Calculated properties

Q: What does DFT-LDA give for ZrNH [F-43m]?
A: The formation energy is -1.42 eV per atom.

Q: What does HSE give for Ir4YSr [F-43m]?
A: The formation energy is -0.55 eV per atom.

Task: estimate the PET-OMat-S (machine-learned potential) result for NiAg4Al5 [P4/mmm].
Answer: formation energy -0.15 eV per atom

Task: estimate the r²SCAN result for Al2In4P3Sb3 [P3m1].
Answer: formation energy -0.30 eV per atom

Q: What does PET-OMAD-S (machine-learned potential) give for CdZn2SeTe2 [P2]?
A: The formation energy is -0.35 eV per atom.

Task: estimate the WC result for Zr4CO3 [P2/m].
Answer: formation energy -2.30 eV per atom

Q: What does r²SCAN+rVV10 give for Ni2Mn [Fd-3m] (remark: not the ground state)?
A: The formation energy is -0.17 eV per atom.

Q: What does OFR2 give for AuAg2 [I4/mmm]?
A: The formation energy is -0.05 eV per atom.

Q: What does GGA-PBEsol give for AlGa5P3N3 [P3m1]?
A: The formation energy is -0.27 eV per atom.

Q: What does optB86b-vdW give for Hf4SnC2Se [P-6m2]?
A: The formation energy is -1.05 eV per atom.

Task: estimate the SevenNet-0 (machine-learned potential) result for KAgAl2S4 [I-42m].
Answer: formation energy -0.93 eV per atom

Task: estimate the rev-vdW-DF2 result for SnCd2Mg [P4/mmm] (remark: doubtful: it includes the strain energy of another functional's geometry).
Answer: formation energy -0.02 eV per atom

Task: estimate the r²SCAN result for TaAlPb2O6 [Fm-3m].
Answer: formation energy -2.43 eV per atom

Q: What does MS-PBEl give for AgSr2O4 [I4/mmm]?
A: The formation energy is -1.59 eV per atom.

Q: What does r²SCAN+D3(BJ) give for MgSr2P2 [Cmc2_1] (remark: doubtful: it includes the strain energy of another functional's geometry)?
A: The formation energy is -1.25 eV per atom.

Q: What does MACE-MPA-0 (machine-learned potential) give for Be4TeO3 [P-43m]?
A: The formation energy is -1.65 eV per atom.

Q: What does GGA-PBEsol give for IrTi [Pnma]?
A: The formation energy is -0.78 eV per atom.

Task: estimate the rVV10 result for Sn3WS5Se3 [Pm].
Answer: formation energy -0.41 eV per atom

Task: estimate the optB88-vdW result for IrPbCsH6 [P3m1].
Answer: formation energy -0.27 eV per atom

Q: What does r²SCAN give for Na2HgS2 [I4/mmm]?
A: The formation energy is -0.93 eV per atom.

Q: What does r²SCAN give for Ti2IrSi5 [C222]?
A: The formation energy is -0.47 eV per atom.

Task: estimate the SCAN+rVV10 result for MoW4C4 [I4/m].
Answer: formation energy 0.22 eV per atom

Task: estimate the r²SCAN result for ScTi2RuN [I4/mcm].
Answer: formation energy -1.06 eV per atom

Task: estimate the PET-OMat-S (machine-learned potential) result for PtNbGe [P2_1/m].
Answer: formation energy -0.43 eV per atom